Computed values

* hexagonal PrAuGe (P63mc, #186): r2SCAN ΔE_f -0.93 eV per atom
* AgZnGaTe3 (P-4): r²SCAN+rVV10 bulk modulus B 50 GPa
* cubic Ti3AlC4 (Pm-3m, #221), point defect Fe_{i}: r2SCAN V(host + one Fe atom) − V(host) 16.4 Å³, change in total magnetization of the cell upon insertion of one Fe atom 1.56 Bohr magnetons
* orthorhombic TiFe14Al (Cmmm, #65): r2SCAN bulk modulus B 160 GPa